Calculated properties

Formula; Symmetry; Functional; Result
ordered PbTe0.5S0.5; P4/mmm; GGA-PBEsol; highest zone-centre vibration of the computed cell 109.8 cm⁻¹
ordered Ba0.5Sr0.5Cu2O2; I-4m2; SevenNet-0 (machine-learned potential); "highest zone-centre vibration of the computed cell 544.8 cm⁻¹; energy of mixing from SrCu2O2 and BaCu2O2 in the I41/amd structure 9.514 meV/atom"
ordered PbSe0.25S0.75; Pm-3m; MACE-MPA-0 (machine-learned potential); highest zone-centre vibration of the computed cell 100.3 cm⁻¹
W2MoO9; P-3m1; GGA-PBEsol; highest zone-centre vibration of the computed cell 1030 cm⁻¹